β-Si3N4(0001) slab carrying 6.0 OH and 6.0 NH surface groups per nm², reaction O-H* + HfCl4 → O-HfCl3* + HCl at a full inhibitor layer of (dimethylamino)trimethylsilane (bound by SiMe3(NMe2) + H* → SiC3H9* + C2H7N; 2.0 per nm²), less one molecule per cell,, 10 Pa gas pressure, 1.50 nm² cell; transition-state theory on optB88-vdW//r2SCAN+rVV10 (remark: not checked against measurements; from a constrained structure, not a true saddle; the slab has a lower form; with estimated vibrations); Arrhenius activation energy of the surface reaction starting from the adsorbed state at 250 °C: 1.48 eV; log10 of the forward rate constant from the adsorbed state (s⁻¹) at 250 °C: -1.2; log10 of the reaction probability per surface collision at 250 °C: -1.2
amorphous SiO2 surface bearing 4.1 OH groups per nm², reaction O-H* + HfCl4 → O-HfCl3* + HCl at a full inhibitor layer of (3-aminopropyl)triethoxysilane (bound by APTES + H* → SiC7H18NO2* + C2H6O; 1.4 per nm²), less one molecule per cell,, 10 Pa gas pressure, 1.45 nm² cell; transition-state theory on ωB97M-V//r2SCAN+rVV10 (remark: not checked against measurements; one patch of a glass that a learned potential made; the slab has a lower form; with estimated vibrations); Arrhenius activation energy of the surface reaction starting from the adsorbed state at 250 °C: 0.87 eV; log10 of the forward rate constant from the adsorbed state (s⁻¹) at 250 °C: 4.7; log10 of the backward rate constant (s⁻¹) at 250 °C: 12.4; log10 of the reaction probability per surface collision at 250 °C: 0.0
clean ruthenium (0001) surface, reaction [C4H9S]* + AlCl3 → Cl* + [C4H9S]AlCl2* at a full inhibitor layer of butanethiol (bound by BuSH → C4H9S* + ½ H2; 5.7 per nm²), less one molecule per cell,, 10 Pa gas pressure, 1.57 nm² cell; transition-state theory on optB88-vdW//r2SCAN+rVV10 (remark: not checked against measurements; a higher saddle may lie on the way; an unconfirmed saddle; with estimated vibrations); Arrhenius activation energy of the surface reaction starting from the adsorbed state at 250 °C: 0.68 eV; log10 of the forward rate constant from the adsorbed state (s⁻¹) at 250 °C: 6.5; log10 of the backward rate constant (s⁻¹) at 250 °C: 12.7; lg(r_f / s⁻¹) per site, reverse reaction excluded, T = 250 °C: 4.3
amorphous Al2O3 with 7.2 OH per nm², reaction [C4H10O3P]* + Mo(CO)6 → [C4H10O3P]Mo(CO)5* + CO at a full inhibitor layer of butylphosphonic acid (bound by BuPO3H2 + OH* → PC4H10O3* + H2O; 5.4 per nm²), 1.11 nm² cell, gas at 10 Pa; transition-state theory on r2SCAN+rVV10 (remark: not checked against measurements; a higher saddle may lie on the way; from a constrained structure, not a true saddle; one patch of a glass that a learned potential made; the constraint may raise the top; the reference layer relaxed to a lower form; the slab has a lower form; with estimated vibrations); Arrhenius activation energy of the surface reaction starting from the adsorbed state at 250 °C: 2.30 eV; log10 of the pre-exponential factor for the reaction from the adsorbed state in s⁻¹ at 250 °C: 12.3; log10 of the forward rate constant from the adsorbed state (s⁻¹) at 250 °C: -9.9; log10 of the reaction probability per surface collision at 250 °C: -22.8